Q: What does DFT (r2SCAN) give for ordered CaAg2In0.5Al1.5 (space group P-4m2)?
A: The electrons per atom (filled shells, Ag 4d) is 9.8, the band centre from the Fermi level (filled shells, Ag 4d) is -5.51 eV, the electrons per atom (filled shells, In 5s) is 1.3, the band centre from the Fermi level (filled shells, In 5s) is -5.76 eV, the electrons per atom (filled shells, In 5p) is 2.6 and the band centre from the Fermi level (filled shells, In 5p) is -2.77 eV.

Task: estimate the r²SCAN+rVV10 result for C13H18N2O5 (space group P21).
Answer: electrons per atom (filled shells, C 2p) 2.7, band centre from the valence band top (filled shells, C 2p) -5.12 eV, electrons per atom (filled shells, H 1s) 0.6, band centre from the valence band top (filled shells, H 1s) -5.31 eV, electrons per atom (filled shells, O 2p) 4.7 and band centre from the valence band top (filled shells, O 2p) -3.19 eV

Task: estimate the DFT (r2SCAN) result for Li2TlIO6 (space group R3).
Answer: electrons per atom (filled shells, Tl 6s) 0.7, band centre from the valence band top (filled shells, Tl 6s) -5.41 eV, electrons per atom (filled shells, Tl 6p) 0.7, band centre from the valence band top (filled shells, Tl 6p) -3.69 eV, electrons per atom (filled shells, I 5p) 1.5 and band centre from the valence band top (filled shells, I 5p) -5.89 eV

Q: What does DFT (r2SCAN) give for La2CoGe (space group P21/m)?
A: The electrons per atom (filled shells, La 5d) is 2.2, the band centre from the Fermi level (filled shells, La 5d) is -1.70 eV, the electrons per atom (filled shells, La 4f) is 0.2, the band centre from the Fermi level (filled shells, La 4f) is -1.22 eV, the electrons per atom (filled shells, Co 3d) is 7.8 and the band centre from the Fermi level (filled shells, Co 3d) is -1.96 eV.

Q: What does DFT (r2SCAN) give for V4CoIr5 (space group P4/mmm)?
A: The electrons per atom (filled shells, V 3d) is 3.9, the band centre from the Fermi level (filled shells, V 3d) is -2.14 eV, the electrons per atom (filled shells, Co 3d) is 7.6, the band centre from the Fermi level (filled shells, Co 3d) is -3.06 eV, the electrons per atom (filled shells, Ir 5d) is 7.9 and the band centre from the Fermi level (filled shells, Ir 5d) is -3.51 eV.

Q: What does DFT (r2SCAN) give for TiMnAl (space group Amm2)?
A: The electrons per atom (filled shells, Ti 3d) is 2.9, the band centre from the Fermi level (filled shells, Ti 3d) is -1.40 eV, the electrons per atom (filled shells, Mn 3d) is 5.7, the band centre from the Fermi level (filled shells, Mn 3d) is -2.65 eV, the electrons per atom (filled shells, Al 3p) is 2.6 and the band centre from the Fermi level (filled shells, Al 3p) is -3.22 eV.

Q: What does r²SCAN+rVV10 give for NaTl2GaI4 (space group P2/m)?
A: The electrons per atom (filled shells, Tl 6s) is 2.0, the band centre from the valence band top (filled shells, Tl 6s) is -4.77 eV, the electrons per atom (filled shells, Tl 6p) is 1.0, the electrons per atom (filled shells, Ga 4s) is 2.0, the band centre from the valence band top (filled shells, Ga 4s) is -3.72 eV and the electrons per atom (filled shells, Ga 4p) is 1.1.

Q: What does DFT (r2SCAN) give for PtSeCl (space group P42/mmc)?
A: The electrons per atom (filled shells, Pt 5d) is 8.5, the band centre from the Fermi level (filled shells, Pt 5d) is -4.07 eV, the electrons per atom (filled shells, Se 4p) is 4.1, the band centre from the Fermi level (filled shells, Se 4p) is -4.67 eV, the electrons per atom (filled shells, Cl 3p) is 5.4 and the band centre from the Fermi level (filled shells, Cl 3p) is -4.53 eV.

Task: estimate the DFT (r2SCAN) result for HfZrSi4 (space group Amm2).
Answer: electrons per atom (filled shells, Hf 5d) 3.4, band centre from the Fermi level (filled shells, Hf 5d) -3.45 eV, electrons per atom (filled shells, Zr 4d) 3.4, band centre from the Fermi level (filled shells, Zr 4d) -3.16 eV, electrons per atom (filled shells, Si 3p) 2.8 and band centre from the Fermi level (filled shells, Si 3p) -4.26 eV

Task: estimate the DFT (r2SCAN) result for Hf2IrPt (space group Cmcm).
Answer: electrons per atom (filled shells, Hf 5d) 2.9, band centre from the Fermi level (filled shells, Hf 5d) -3.38 eV, electrons per atom (filled shells, Ir 5d) 8.0, band centre from the Fermi level (filled shells, Ir 5d) -3.46 eV, electrons per atom (filled shells, Pt 5d) 8.8 and band centre from the Fermi level (filled shells, Pt 5d) -4.36 eV

Task: estimate the r²SCAN+U result for YMnW2O8 (space group P-1).
Answer: electrons per atom (filled shells, O 2p) 4.9 and band centre from the valence band top (filled shells, O 2p) -5.08 eV

Q: What does r²SCAN+rVV10 give for CsEu2Cl5 (space group I4/mcm)?
A: The electrons per atom (filled shells, Cl 3p) is 5.5 and the band centre from the valence band top (filled shells, Cl 3p) is -5.10 eV.

Q: What does r²SCAN+U give for AgCuCr2O4 (space group P-6m2)?
A: The electrons per atom (filled shells, O 2p) is 5.1 and the band centre from the valence band top (filled shells, O 2p) is -4.69 eV.

Q: What does DFT (r2SCAN) give for CaCu2ZnSi (space group Imm2)?
A: The electrons per atom (filled shells, Cu 3d) is 9.8, the band centre from the Fermi level (filled shells, Cu 3d) is -3.20 eV, the electrons per atom (filled shells, Zn 3d) is 10, the band centre from the Fermi level (filled shells, Zn 3d) is -7.51 eV, the electrons per atom (filled shells, Si 3p) is 3.9 and the band centre from the Fermi level (filled shells, Si 3p) is -2.92 eV.

Task: estimate the DFT (r2SCAN) result for BaAg2HfF8 (space group P2/m).
Answer: electrons per atom (filled shells, Ag 4d) 9.9, band centre from the valence band top (filled shells, Ag 4d) -0.96 eV, electrons per atom (filled shells, Ba 5p) 5.9, band centre from the valence band top (filled shells, Ba 5p) -10.83 eV, electrons per atom (filled shells, Hf 5d) 1.4 and band centre from the valence band top (filled shells, Hf 5d) -5.49 eV

Q: What does r²SCAN+rVV10 give for BiGaAl2S6 (space group C2/c)?
A: The electrons per atom (filled shells, Al 3p) is 1.6, the electrons per atom (filled shells, S 3p) is 4.7 and the band centre from the valence band top (filled shells, S 3p) is -2.48 eV.

Q: What does DFT (r2SCAN) give for Ba2Pt3InSn4 (space group P-4m2)?
A: The electrons per atom (filled shells, Ba 5p) is 6.0, the band centre from the Fermi level (filled shells, Ba 5p) is -13.49 eV, the electrons per atom (filled shells, Pt 5d) is 9.2, the band centre from the Fermi level (filled shells, Pt 5d) is -3.14 eV, the electrons per atom (filled shells, In 5s) is 1.2 and the band centre from the Fermi level (filled shells, In 5s) is -6.01 eV.

Task: estimate the DFT (r2SCAN) result for YFeC (space group P42/mmc).
Answer: electrons per atom (filled shells, Y 4d) 2.0, electrons per atom (filled shells, Fe 3d) 6.6, band centre from the Fermi level (filled shells, Fe 3d) -1.77 eV, electrons per atom (filled shells, C 2p) 3.5 and band centre from the Fermi level (filled shells, C 2p) -2.49 eV

Q: What does DFT (r2SCAN) give for Sr6Y2Ga4O15 (space group C2)?
A: The electrons per atom (filled shells, O 2p) is 5.1 and the band centre from the valence band top (filled shells, O 2p) is -1.34 eV.

Q: What does r²SCAN+rVV10 give for C17H15CdNO6 (space group C2/c)?
A: The electrons per atom (filled shells, N 2p) is 3.7, the band centre from the valence band top (filled shells, N 2p) is -4.24 eV, the electrons per atom (filled shells, H 1s) is 0.7, the band centre from the valence band top (filled shells, H 1s) is -5.36 eV, the electrons per atom (filled shells, Cd 4d) is 10 and the band centre from the valence band top (filled shells, Cd 4d) is -6.06 eV.

Task: estimate the DFT (r2SCAN) result for YCoC2 (space group Cmcm).
Answer: electrons per atom (filled shells, Y 4d) 2.0, band centre from the Fermi level (filled shells, Y 4d) -3.60 eV, electrons per atom (filled shells, Co 3d) 7.7, band centre from the Fermi level (filled shells, Co 3d) -2.29 eV, electrons per atom (filled shells, C 2p) 3.3 and band centre from the Fermi level (filled shells, C 2p) -5.10 eV

Task: estimate the DFT (r2SCAN) result for CmTaO4 (space group P2/c).
Answer: electrons per atom (filled shells, O 2p) 4.8 and band centre from the valence band top (filled shells, O 2p) -2.94 eV

Q: What does r²SCAN+rVV10 give for Cs3AtO4 (space group Imm2)?
A: The electrons per atom (filled shells, Cs 5p) is 5.9, the band centre from the valence band top (filled shells, Cs 5p) is -7.85 eV, the electrons per atom (filled shells, At 6p) is 2.2, the band centre from the valence band top (filled shells, At 6p) is -4.90 eV, the electrons per atom (filled shells, O 2p) is 5.0 and the band centre from the valence band top (filled shells, O 2p) is -1.94 eV.

Q: What does r²SCAN+U give for Li3Cr3SiO8 (space group R-3m)?
A: The electrons per atom (filled shells, Cr 3d) is 4.1, the band centre from the valence band top (filled shells, Cr 3d) is -2.21 eV, the electrons per atom (filled shells, Si 3p) is 0.8, the band centre from the valence band top (filled shells, Si 3p) is -5.64 eV, the electrons per atom (filled shells, O 2p) is 5.1 and the band centre from the valence band top (filled shells, O 2p) is -3.61 eV.

Q: What does DFT (r2SCAN) give for Li2GeO3 (space group Cmc21)?
A: The electrons per atom (filled shells, Ge 4s) is 0.6, the band centre from the valence band top (filled shells, Ge 4s) is -6.55 eV, the electrons per atom (filled shells, Ge 4p) is 1.0, the band centre from the valence band top (filled shells, Ge 4p) is -3.49 eV, the electrons per atom (filled shells, O 2p) is 5.1 and the band centre from the valence band top (filled shells, O 2p) is -1.77 eV.

Task: estimate the DFT (r2SCAN) result for ordered Mg0.5Zn0.5Cu2In (space group P4/mmm).
Answer: electrons per atom (filled shells, Cu 3d) 9.8, band centre from the Fermi level (filled shells, Cu 3d) -3.62 eV, electrons per atom (filled shells, Zn 3d) 10, band centre from the Fermi level (filled shells, Zn 3d) -7.97 eV, electrons per atom (filled shells, In 5s) 1.4 and band centre from the Fermi level (filled shells, In 5s) -6.69 eV

Q: What does DFT (r2SCAN) give for Sr2Cu3O5 (space group Immm)?
A: The electrons per atom (filled shells, Cu 3d) is 9.3, the band centre from the valence band top (filled shells, Cu 3d) is -2.57 eV, the electrons per atom (filled shells, O 2p) is 5.2 and the band centre from the valence band top (filled shells, O 2p) is -3.14 eV.

Task: estimate the DFT (r2SCAN) result for CaRh2P2 (space group P-3m1).
Answer: electrons per atom (filled shells, Rh 4d) 8.4, band centre from the Fermi level (filled shells, Rh 4d) -3.37 eV, electrons per atom (filled shells, P 3p) 3.7 and band centre from the Fermi level (filled shells, P 3p) -4.42 eV

Q: What does DFT (r2SCAN) give for UPd2Ga (space group Pnma)?
A: The electrons per atom (filled shells, U 6d) is 2.4, the band centre from the Fermi level (filled shells, U 6d) is -2.86 eV, the electrons per atom (filled shells, U 5f) is 3.0, the band centre from the Fermi level (filled shells, U 5f) is -0.50 eV, the electrons per atom (filled shells, Pd 4d) is 9.2 and the band centre from the Fermi level (filled shells, Pd 4d) is -3.53 eV.

Q: What does r²SCAN+rVV10 give for Rb3CeBi3S8 (space group R-3m)?
A: The electrons per atom (filled shells, Rb 4p) is 6.0, the band centre from the valence band top (filled shells, Rb 4p) is -10.33 eV, the electrons per atom (filled shells, Ce 5d) is 2.1, the electrons per atom (filled shells, Ce 4f) is 1.0, the band centre from the valence band top (filled shells, Ce 4f) is -0.74 eV and the electrons per atom (filled shells, Bi 6s) is 2.0.

Task: estimate the DFT (r2SCAN) result for Ca2Rh5Ga2Sb (space group P4/mbm).
Answer: electrons per atom (filled shells, Rh 4d) 8.6, band centre from the Fermi level (filled shells, Rh 4d) -2.10 eV, electrons per atom (filled shells, Ga 4s) 1.2, band centre from the Fermi level (filled shells, Ga 4s) -7.12 eV, electrons per atom (filled shells, Ga 4p) 2.2 and band centre from the Fermi level (filled shells, Ga 4p) -3.10 eV

Task: estimate the DFT (r2SCAN) result for Mn4Ni15Zn (space group P4/mmm).
Answer: electrons per atom (filled shells, Mn 3d) 5.7, band centre from the Fermi level (filled shells, Mn 3d) -2.50 eV, electrons per atom (filled shells, Ni 3d) 8.8, band centre from the Fermi level (filled shells, Ni 3d) -2.05 eV, electrons per atom (filled shells, Zn 3d) 10 and band centre from the Fermi level (filled shells, Zn 3d) -7.25 eV